Computed values

formula  space group  system  method  calculated VBM–CBM gap [eV]
Sc$_5$S$_2$(001) surface  C2/c  9.3 Å slab  r²SCAN+D3(BJ)-ATM  0.00
MnPdTe$_2$  R3m  2D sheet, 3L  HSE06  0.00